{"compound": "β-Si3N4", "system": "manganese at the silicon position, charge state -2, 5 unpaired electrons, free-carrier scattering neglected, defect concentration 1 × 10²⁰ cm⁻³", "method": "PBEsol (partly with r²SCAN force constants) + T-matrix and Boltzmann transport", "remark": "the same calculation in r2SCAN missed its lab check on dopants that give free carriers; leaves out scattering by the defect's spin or reorientation; this method makes the pure crystal's conductivity far too high", "average phonon-defect relaxation rate 1/τ at 2 THz, mass mismatch only [ns⁻¹]": 0.16, "average phonon-defect relaxation rate 1/τ at 3 THz, mass mismatch only [ns⁻¹]": 1.1, "average phonon-defect relaxation rate 1/τ at 4 THz, mass mismatch only [ns⁻¹]": 3.0, "average phonon-defect relaxation rate 1/τ at 6 THz, mass mismatch only [ns⁻¹]": 30, "average phonon-defect relaxation rate 1/τ at 8 THz, mass mismatch only [ns⁻¹]": 37, "average phonon-defect relaxation rate 1/τ at 12 THz, mass mismatch only [ns⁻¹]": 32}